Calculated properties

* La6C2NS3 (C2/m, no. 12): r²SCAN elastic stiffness constant C46 13.6 GPa
* AgV2P3O12 (R-3c, no. 167): r2SCAN+U energy separation to the next valence band of the same spin 0.00 eV
* Ti4Fe7Ge6 (Im-3m): r²SCAN V/N 13.7 A^3/atom
* TiCrNi14 (P4/mmm): r²SCAN average Ti Bader charge 1.44 e, average Cr Bader charge 0.86 e, average Ni Bader charge -0.16 e